DFT results

substrate-free Hf0.5Zr0.5O2 film with a thickness of 8 cation layers, cut parallel to the (101) plane of the polar Pca21 crystal, c as the polar axis, Hf layers alternating with Zr layers, each surface carrying 2 adsorbed H2O per 37 Å² by r2SCAN+rVV10 (remark: not checked against measurements; it may have no barrier to the lower form; only metastable) -> expansion (+) or contraction (−) of the 7–8 cation layer spacing relative to bulk (numbering starts at the face the polarization points toward) -5.4 %